First-principles data

Formula & Functional & Remark & E_max(proposed path) − E(adsorbed reactant) [eV] & Maximum energy along the proposed reaction path, relative to the gas-phase reactant [eV] \\
\hline
the reaction Mo(CO)6* → Mo(CO)5* + CO* on Mo(321) & optB88-vdW//rev-vdW-DF2 & the same calculation in rev-vdW-DF2 missed its lab check; no saddle, as the path falls straight to the products & 0.32 & -4.63 \\